Calculated properties

compound; case; functional; remark; result
Pca2_1 ZrO2 (011) slab in vacuum (8 cation layers); P ∥ c, F⁻(ads) on the P+ face and substitutional F_O on the P− face, 2 of each per 38 Å² cell; r2SCAN on r2SCAN+rVV10 geometries; "not checked against measurements; includes the effect of the field from its faces' net charge; it may have no barrier to the lower form; only metastable"; "surface excess energy per unit area, averaged over the top and bottom surfaces and referenced to the crystal and free HF and H2O at 0 K 0.578 J/m2; energy with respect to the bulk monoclinic (P21/c) phase and isolated HF and H2O molecules at 0 K 220.5 meV per cation"
Pca2_1 Hf0.5Zr0.5O2 (001) slab in vacuum (6 cation layers); polar along c, alternating Hf/Zr cation planes, 26 Å² surface cell with 2 HF added per face, faces named after the polarization direction as cut; r2SCAN on r2SCAN+rVV10 geometries; "not checked against measurements; the film left that phase as it relaxed, and what it became depends on the search"; "surface excess energy per unit area relative to the parent crystal and gaseous HF at 0 K, averaged over both sides -1.143 J/m2; total energy referenced to the bulk monoclinic (P21/c) crystal and isolated HF molecules at T = 0 K -259.1 meV per cation"
a free-standing (001) film of 6 cation layers cut from tetragonal (P42/nmc) HfO2; indexed on a 3.6 × 3.6 × 5.2 Å cell, in-plane lattice relaxed, with areas as cut, bare; HSE06 on r2SCAN+rVV10 geometries; "not checked against measurements; the film left that phase as it relaxed, and what it became depends on the search"; "surface excess energy per unit area relative to the parent crystal, averaged over both sides 0.778 J/m2; ΔE vs. bulk monoclinic (P21/c) 360.5 meV per cation; absolute electrostatic potential energy difference between the vacuum regions on either side of the slab 0.00 eV"